Computed values

| crystal | symmetry | theory | calculated Eg [eV] |
|---|---|---|---|
| YCoGaTe5 | P3m1 | r2SCAN+rVV10 | 0.00 |